Computed values

When TiTa<sub>2</sub>CN<sub>2</sub> (#156) is calculated with DFT (PBEsol), the electronic density of states near the Fermi level (within about 0.2 eV) is 0.546 states/eV per atom, the spin polarization near E<sub>F</sub> is 6.52 % and the largest local magnetic moment (spin contribution) is 0.312 Bohr magnetons.

When ZnCdO<sub>2</sub> (#123) (ε_[001] = +3.6%, uniaxial) is calculated with r2SCAN+D4, the electronic density of states near the Fermi level (within about 0.2 eV) is 0.047 states/eV per atom, the energy difference ΔE with respect to the unstrained lattice is 6.384 meV per atom and the uniaxial stress (+ tensile, − compressive) is 4.951 GPa.

We ran DFT (PBEsol) on A15 V<sub>3</sub>Ga (under biaxial strain of -3% in the (001) plane) and found that its electronic density of states near the Fermi level (within about 0.2 eV) is 1.383 states/eV per atom and its average in-plane stress (tensile positive) is -7.295 GPa.

When Hf<sub>3</sub>SSe<sub>2</sub>Te<sub>3</sub> (#156) (under biaxial strain of -3% in the (0001) plane) is calculated with rVV10, the electronic density of states near the Fermi level (within about 0.2 eV) is 0.279 states/eV per atom and the average in-plane stress (tensile positive) is -3.632 GPa.

We ran r2SCAN+rVV10 on ScCo2Pb (Fm-3m) and found that its electronic density of states near the Fermi level (within about 0.2 eV) is 0.648 states/eV per atom, its average electron speed at the Fermi level is 3.388 10⁵ m/s, its spin polarization near E<sub>F</sub> is -23.73 % and its largest local magnetic moment (spin contribution) is 1.031 Bohr magnetons.

We ran r2SCAN meta-GGA on Zr2TaSiC4 (P3m1) (+1.5% biaxial strain in the (11-20) plane) and found that its electronic density of states near the Fermi level (within about 0.2 eV) is 0.388 states/eV per atom, its energy difference ΔE with respect to the unstrained lattice is 6.142 meV per atom and its average in-plane stress (tensile positive) is 4.556 GPa.

We ran HISS+SOC on VPd (P4/mmm) and found that its electronic density of states near the Fermi level (within about 0.2 eV) is 0.591 states/eV per atom, its average electron speed at the Fermi level is 5.769 10⁵ m/s, its Hill shear modulus is 81.64 GPa, its E<sub>Hill</sub> is 215.2 GPa, its single-crystal elastic constant C11 is 419.7 GPa and its single-crystal elastic constant C12 is 41.36 GPa.

When CrLi8 (I4/mmm) is calculated with AM05, the electronic density of states near the Fermi level (within about 0.2 eV) is 0.439 states/eV per atom, the spin polarization near E<sub>F</sub> is -7.69 % and the largest local magnetic moment (spin contribution) is 4.021 Bohr magnetons.